DFT results

## GaCo3Hf2 (space group No. 166)
BEEF-vdW results
remark: doubtful: it includes the strain energy of another functional's geometry
formation energy: -0.4 eV/atom

## Co3AgNbTa (space group No. 160)
MACE-MPA-0 (machine-learned potential) results
formation energy: 0.2 eV/atom

## Nb2Ag2MgBaO8 (space group No. 147)
LDA results
remark: doubtful: it includes the strain energy of another functional's geometry
formation energy: -2.5 eV/atom

## Cu3ScO6 (space group No. 65)
r2SCAN results
formation energy: -1.4 eV/atom

## Al4Pt2Co (space group No. 12)
r2SCAN results
remark: doubtful: it includes the strain energy of another functional's geometry
formation energy: -0.6 eV/atom

## ZnRh2Ca2 (space group No. 71)
r2SCAN results
formation energy: -0.5 eV/atom

## LuYH2O2S2 (space group No. 6)
BLYP results
remark: doubtful: it includes the strain energy of another functional's geometry
formation energy: -2.1 eV/atom

## IrMnO4 (space group No. 12)
rVV10 results
formation energy: -1.2 eV/atom

## GaNiMg2O6 (space group No. 146)
PBEsol results
formation energy: -1.7 eV/atom

## ZnPdNiLa2 (space group No. 44)
MACE-MPA-0 (machine-learned potential) results
formation energy: -0.6 eV/atom

## GeCl2F2 (space group No. 43)
PET-MAD-S 1.6+D3(BJ) (machine-learned potential) results
formation energy: -1.8 eV/atom

## MgTa2O6 (space group Cmmm)
rMS-RPBEl results
remark: doubtful: it includes the strain energy of another functional's geometry
formation energy: -2.6 eV/atom

## CoNiMo2 (space group No. 123)
r2SCAN results
remark: doubtful
formation energy: 0.1 eV/atom

## Ni4PdCo2Pt (space group No. 115)
LDA results
remark: doubtful: it includes the strain energy of another functional's geometry
formation energy: 0.0 eV/atom

## MoS2 (space group No. 166)
RPA@r²SCAN results
formation energy: -0.7 eV/atom
measured: MoS2 (2H, P63/mmc): formation enthalpy -276.14 kJ/mol (298 K)

## Ir3ZrGe2Si2 (space group No. 6)
HSE06 results
formation energy: -0.5 eV/atom

## Al2FeZr4O (space group No. 164)
HSE06 results
remark: doubtful: it includes the strain energy of another functional's geometry
formation energy: -0.6 eV/atom

## Ti2FeSi2 (space group No. 71)
r2SCAN results
formation energy: -0.6 eV/atom

## Sn2LiCa4 (space group No. 166)
MS1 results
remark: doubtful: it includes the strain energy of another functional's geometry
formation energy: -0.5 eV/atom

## CuPbO2 (space group No. 65)
r2SCAN results
formation energy: -0.8 eV/atom

## Al2Ni7 (space group No. 164)
PBEsol results
formation energy: -0.3 eV/atom

## Sn2Cd2MgS5 (space group No. 166)
HSE06 results
formation energy: -0.7 eV/atom

## Ni4Y3Si4 (space group No. 71)
r2SCAN results
formation energy: -0.8 eV/atom

## Sr2CN2Cl2 (space group No. 164)
rSCAN results
formation energy: -1.7 eV/atom

## Ti6IrBi (space group Pm-3)
vdW-DF-C09 results
formation energy: -0.4 eV/atom

## AlGa2As2Sb (space group No. 156)
MS2 results
remark: doubtful: it includes the strain energy of another functional's geometry
formation energy: -0.3 eV/atom

## GaTl2Zr (space group No. 139)
r2SCAN results
formation energy: -0.1 eV/atom

## La8O8Te3S (space group No. 123)
MACE-MPA-0 (machine-learned potential) results
formation energy: -3.2 eV/atom

## Bi2Ga2Au5Ni (space group No. 156)
PBEsol results
formation energy: 0.0 eV/atom

## Ga3AlNSb3 (space group Pmm2)
PBEsol results
formation energy: 0.0 eV/atom

## HfZrMoS6 (space group P-31c)
vdW-DF-cx results
remark: doubtful: it includes the strain energy of another functional's geometry
formation energy: -1.4 eV/atom

## RuPtGeSi (space group No. 6)
BLYP results
formation energy: -0.3 eV/atom